Calculations on the reaction Mg-O-H* + TiCl4 → Mg-O-TiCl3* + HCl (next cycle's ligand exchange; following O-H* + MgCp2 → O-Mg(C5H5)* + CpH and then O-Mg(C5H5)* + H2O → O-Mg(OH)* + CpH; the grafted Mg is bonded to two O and one OH of the surface) on α-cristobalite SiO2(101) with 4.9 single silanols per nm² (1.63 nm² cell) with r²SCAN+rVV10 (remark: not checked against measurements; includes a rearrangement of the surface; other bonds change too; the reference surface relaxed to a lower form; the starting fragment isn't quite the equation's) yield an adsorption energy prior to reaction (negative values indicate binding) of -1.40 eV.